## AuGa3Hf4 (space group Pmm2, #25)
r²SCAN results
Hf 5d partial density of states at the Fermi level per eV per Hf atom: 1.01
Au 5d partial density of states at the Fermi level per eV per Au atom: 0.19
Ga 4s partial density of states at the Fermi level per eV per Ga atom: 0.009
Ga 4p partial density of states at the Fermi level per eV per Ga atom: 0.21

## As2CoTi6 (space group P-62m, #189)
r²SCAN results
Ti 3d partial density of states at the Fermi level per eV per Ti atom: 0.69
Co 3d partial density of states at the Fermi level per eV per Co atom: 0.54
As 4s partial density of states at the Fermi level per eV per As atom: 0.004
As 4p partial density of states at the Fermi level per eV per As atom: 0.034

## Ra4CaCu2O6(CO3) (space group Amm2)
r2SCAN + SOC results
remark: Its Cu is formally divalent, but has no moment here. Opposed spins weren't tried, and may lie lower and have a far wider gap, so this state and its values may be false
magnitude of the valence-band spin splitting: 0.00 meV
spin splitting ΔCB: 0.00 meV

## AgGe2MgO6 (space group C2/c, #15)
r²SCAN results
Néel point: 47 K
T_MFA: 77 K
asymptotic Curie temperature: -2.8 K
magnon energy bandwidth: 59 meV
spin-wave velocity along the fastest direction: 16 km/s
lowest magnon velocity: 7.0 km/s

## Al2BaGaZn (space group I4mm, #107)
r²SCAN results
N(EF): 0.37 per eV per atom

## FeO12V4 (space group P1, #1)
r2SCAN+U results
closest V–O contact distance: 1.61 angstrom
closest Fe–O contact distance: 1.95 angstrom

## Ag4SF (space group P-1)
r²SCAN results
elastic constant C11: 73.3 GPa
elastic constant C12: 56.8 GPa
elastic constant C13: 56.7 GPa
elastic constant C22: 114 GPa
elastic constant C23: 74.4 GPa
elastic constant C33: 93.1 GPa

## I2Sn3Te2 (space group C2/m, #12)
r2SCAN + SOC results
magnitude of the valence-band spin splitting: 0.00 meV
linear-in-k valence-band spin-splitting parameter: 0.00 eV Å
spin splitting ΔCB: 0.00 meV
conduction-band spin-splitting coefficient α: 0.00 eV Å